Calculations on Hf3SnC (space group Cmcm) with r²SCAN yield a DOS(E_F) (with SOC) of 0.43 per eV per atom.
With r²SCAN, we obtain for RhPtB (space group Pmn21) a DOS(E_F) (with SOC) of 0.33 per eV per atom and a cohesive energy with SOC of 5.85 eV per atom.